First-principles data

transition-state theory on RPBE with r²SCAN+rVV10's prefactor predicts that a single Al adatom on Cu(110) under 1.5% of biaxial tension (remark: not checked against measurements) has a hop frequency per pathway in the easiest direction at 25 °C of 2e+09 s⁻¹, a hop frequency per pathway in the easiest direction at 100 °C of 8.8e+09 s⁻¹, a hop frequency per pathway in the easiest direction at 250 °C of 4.8e+10 s⁻¹ and a hop frequency per pathway in the easiest direction at 400 °C of 1.2e+11 s⁻¹.